DFT results

Task: estimate the DFT (r2SCAN) result for Y<sub>3</sub>CoNi<sub>2</sub> (space group P4/mmm, #123).
Answer: formation energy -0.24 eV/atom

Task: estimate the DFT (r2SCAN) result for MnNi<sub>2</sub> (space group Cmcm, #63).
Answer: absorption of a small sphere in water (400 to 700 nm) 14 μm²/μm³ and absorption of a small sphere in water (700 to 1350 nm) 5.4 μm²/μm³